First-principles data

[DFT (PBEsol)] Li2AlGaI8 (C2), -1.5% uniaxial strain along [001] (remark: without LO-TO splitting): top optical phonon = 338 cm-1
[DFT (r2SCAN)] cubic SrF2 (Fm-3m) (remark: without LO-TO splitting): top optical phonon = 288 cm-1; vs experimental value: highest zone-centre phonon = 383 cm⁻¹ (fluorite, 300 K)
[hybrid DFT (HSE06)] Tl2PBi (I-42d) (remark: doubtful: it includes the strain energy of another functional's geometry): energy of formation = 0.2 eV/atom
[PET-OMat-S (machine-learned potential)] Ga₄Ba₂Te₅Se₃ (No. 6): volume = 34 Å³/atom